Simulation summary

Compound  Case  Functional  Remark  Absolute IR intensity A per cell (E-field perpendicular to the surface) [km/mol]
amorphous SiO2 with 4.1 OH per nm²  band of the O-H stretch of hydrogen-bonded OH bonded to Si (the lower in wavenumber of 2 such; 2 modes per cell) at the reacting site after the step O-H* + Si(nPr)(OMe)3 → O-Si(OMe)3* + C3H8, 1.5 nm² cell  rev-vdW-DF2  not checked against measurements; one small patch, and a learned potential made the glass; the product may have lower forms  170